Simulation summary

[LDA] Sc₂SSe₂ (No. 166): formation energy per atom = -1.86 eV atom⁻¹
[GGA-PBEsol] ZrNbTi₂N₄ (No. 25): formation energy per atom = -1.68 eV atom⁻¹
[MS1] Ga4AlAs3Sb2 (R3m): formation energy per atom = -0.29 eV atom⁻¹
[AM05] Au₆BSn₂ (No. 225): formation energy per atom = 0.09 eV atom⁻¹
[r2SCAN+D3(BJ)-ATM] Y₃As₂Bi (No. 164): formation energy per atom = -1.60 eV atom⁻¹
[optB88-vdW] YAu₂Si₂ (No. 139) (remark: doubtful: it includes the strain energy of another functional's geometry): formation energy per atom = -0.51 eV atom⁻¹
[r²SCAN] La₂YLuO₆ (No. 14): formation energy per atom = -3.78 eV atom⁻¹
[rev-vdW-DF2] GaSe (Fm-3m): formation energy per atom = -0.40 eV atom⁻¹; vs measured: GaSe (phase not stated): formation enthalpy = -145 kJ/mol (single crystal, 298.15 K, combustion and synthesis calorimetry)